Simulation summary

Task: estimate the r²SCAN result for the Al_Pt defect in fluorite-type PtSn2 (1 out of 8).
Answer: unit cell dimension a 6.518 angstrom, average distance from the dopant site to its 8 nearest neighbors 2.865 angstrom and change in average atomic volume 1.516 %

Task: estimate the HSEsol result for the (0 1 0) face of orthorhombic Ag3InSn2 (Cmcm) (8.5 Å thick film).
Answer: calculated band-gap energy 0.00 eV